DFT results

## an O vacancy holding one H in amorphous In-Al-Zn oxide (In:Al:Zn = 3:1:2)
HSE06 results
remark: a learned potential made the glass; not checked against measurements
standard deviation over sites of the reaction energy per H of filling the vacancy from H2 gas (charge 0 when empty and +1 when filled, Fermi level at the conduction band minimum): 0.61 eV
standard deviation over sites of the reaction energy per H of filling the vacancy from H2 gas (charge +2 when empty and +1 when filled, Fermi level at the conduction band minimum): 0.51 eV